DFT results

4H-SiC (space group P63mc), Be on C's site, site 2a at 0 0 0.19 by hybrid DFT (HSE06) (remark: further charges may be stable) -> ZPL (h⁺ capture at q = -1) 1.70 eV, relaxation energy for hole capture in charge state -1 0.40 eV, avg. phonon energy (h⁺ capture at q = -1) 83 meV, lower limit on the Huang–Rhys factor for hole capture by a center of charge -1 4.8, classical hole capture barrier (q = -1) 1.06 eV, peak photon energy emitted if hole capture by the -1 charge state is radiative 1.30 eV
calcio-olivine (Ca2O4Si), As_Si defect by r2SCAN with HSE06 band edges -> ZPL (h⁺ capture at q = -1) 3.48 eV, relaxation energy for hole capture in charge state -1 1.95 eV, peak photon energy emitted if hole capture by the -1 charge state is radiative 1.53 eV, spectral width of the emission at T = 300 K (h⁺ capture, initial q = -1) 0.80 eV